Calculated properties

TiV19O20 (space group P-1), (132) surface, on: cation, u: Ti 4
functional: r2SCAN+U with 4 eV on Ti
cation-site H2O adsorption energy: -0.74 eV

hollandite TiO2 (space group I4/m, #87), (1 1 0) face, on: cation
functional: r2SCAN+U
cation-site H2O adsorption energy: -0.89 eV
cation-site NH3 adsorption energy: -1.09 eV
relative energy of adsorption ΔE_ad(H2O) − ΔE_ad(NH3) at a surface metal or metalloid ion: 0.21 eV

monoclinic ZrO2, (1 1 -1) face
functional: r²SCAN
remark: with the H2O split
cation-site H2O adsorption energy: -1.38 eV
relative energy of adsorption ΔE_ad(H2O) − ΔE_ad(NH3) at a surface metal or metalloid ion: -0.25 eV

HgMnGe2Te2O12 (space group P-3), (0001) surface, on: cation
functional: r2SCAN+U
cation-site H2O adsorption energy: -1.14 eV
cation-site NH3 adsorption energy: -1.51 eV
relative energy of adsorption ΔE_ad(H2O) − ΔE_ad(NH3) at a surface metal or metalloid ion: 0.37 eV

CuVO2 (space group C2/m, #12), (0 0 1) face, on: cation
functional: r2SCAN+U
remark: with the H2O split
cation-site H2O adsorption energy: -1.37 eV
relative energy of adsorption ΔE_ad(CO) − ΔE_ad(H2O) at a surface metal or metalloid ion: -0.30 eV

VSbO5 (space group Pnma, #62), (0 1 0) face
functional: r2SCAN+U
remark: with the H2O split
cation-site H2O adsorption energy: -1.24 eV
relative energy of adsorption ΔE_ad(H2O) − ΔE_ad(NH3) at a surface metal or metalloid ion: 0.36 eV

HgMoO4 (space group I41/a, #88), (1 1 2) face, on: cation
functional: r2SCAN+U
cation-site H2O adsorption energy: -0.80 eV
cation-site NH3 adsorption energy: -1.19 eV
relative energy of adsorption ΔE_ad(H2O) − ΔE_ad(NH3) at a surface metal or metalloid ion: 0.39 eV

CoV3O9 (space group C2/c), (100) surface, on: cation
functional: r2SCAN+U
cation-site H2O adsorption energy: -1.15 eV
cation-site NH3 adsorption energy: -1.52 eV
relative energy of adsorption ΔE_ad(H2O) − ΔE_ad(NH3) at a surface metal or metalloid ion: 0.38 eV